{"formula": "Zn3Al2SeS5", "sg": "Cm, monoclinic", "case": "temperature: 300", "xc": "DFT-HSE06", "component of the lattice thermal conductivity tensor along c at 300 K (DFT-HSE06, BTE) [W/m-K]": 9.08}
{"formula": "CuAu-I ordered In0.5Ga0.5As", "sg": "P-4m2, tetragonal", "case": "temperature: 300", "xc": "DFT-HSE06", "component of the lattice thermal conductivity tensor along c at 300 K (DFT-HSE06, BTE) [W/m-K]": 19.73, "measured": "In0.5Ga0.5As (alloy, F-43m): thermal conductivity 0.05 W/(cm K) (polycrystal, lattice part, minimum of the alloy series)"}
{"formula": "CaAs2P", "sg": "P-1", "case": "temperature: 300", "xc": "DFT-HSE06", "component of the lattice thermal conductivity tensor along c at 300 K (DFT-HSE06, BTE) [W/m-K]": 4.36}
{"formula": "Ga2GeSe", "sg": "I-42d, tetragonal", "case": "temperature: 300, grain: 1", "xc": "DFT-HSE06", "component of the lattice thermal conductivity tensor along c at 300 K (DFT-HSE06, BTE) [W/m-K]": 8.99}
{"formula": "In6WO12", "sg": "R-3, rhombohedral", "case": "temperature: 300", "xc": "DFT-HSE06", "component of the lattice thermal conductivity tensor along c at 300 K (DFT-HSE06, BTE) [W/m-K]": 3.46}
{"formula": "AgCuGa2Te2S2", "sg": "C2, monoclinic", "case": "temperature: 300", "xc": "DFT-HSE06", "component of the lattice thermal conductivity tensor along c at 300 K (DFT-HSE06, BTE) [W/m-K]": 1.39}
{"formula": "HgGa4P4Se", "sg": "R3m, rhombohedral", "case": "temperature: 300", "xc": "DFT-HSE06", "component of the lattice thermal conductivity tensor along c at 300 K (DFT-HSE06, BTE) [W/m-K]": 1.54}
{"formula": "alpha-Sr3(PO4)2", "sg": "R-3m", "case": "temperature: 300", "xc": "DFT-HSE06", "component of the lattice thermal conductivity tensor along c at 300 K (DFT-HSE06, BTE) [W/m-K]": 1.72}
{"formula": "Cu3VTe3Se", "sg": "R3m, rhombohedral", "case": "temperature: 300", "xc": "DFT-HSE06", "component of the lattice thermal conductivity tensor along c at 300 K (DFT-HSE06, BTE) [W/m-K]": 4.79}
{"formula": "ordered Cd0.2Zn0.8S", "sg": "I-4, tetragonal", "case": "temperature: 300", "xc": "DFT-HSE06", "component of the lattice thermal conductivity tensor along c at 300 K (DFT-HSE06, BTE) [W/m-K]": 14.83}
{"formula": "AgCuGa2Te2Se2", "sg": "C2", "case": "temperature: 300", "xc": "DFT-HSE06", "component of the lattice thermal conductivity tensor along c at 300 K (DFT-HSE06, BTE) [W/m-K]": 2.09}
{"formula": "BaSiF6", "sg": "R-3m, rhombohedral", "case": "temperature: 300", "xc": "DFT-HSE06", "component of the lattice thermal conductivity tensor along c at 300 K (DFT-HSE06, BTE) [W/m-K]": 2.80}
{"formula": "ZnIn2SnO6", "sg": "R3, rhombohedral", "case": "temperature: 300", "xc": "DFT-HSE06", "component of the lattice thermal conductivity tensor along c at 300 K (DFT-HSE06, BTE) [W/m-K]": 5.90}
{"formula": "inverse spinel Mg2SnO4", "sg": "Imma, orthorhombic", "case": "temperature: 300", "xc": "DFT-HSE06", "component of the lattice thermal conductivity tensor along c at 300 K (DFT-HSE06, BTE) [W/m-K]": 19.72}
{"formula": "Mg3WO6", "sg": "R-3, rhombohedral", "case": "temperature: 300", "xc": "DFT-HSE06", "component of the lattice thermal conductivity tensor along c at 300 K (DFT-HSE06, BTE) [W/m-K]": 2.81}
{"formula": "zinc-blende BeSe", "sg": "F-43m, cubic", "case": "temperature: 300", "xc": "DFT-HSE06", "component of the lattice thermal conductivity tensor along c at 300 K (DFT-HSE06, BTE) [W/m-K]": 109.45}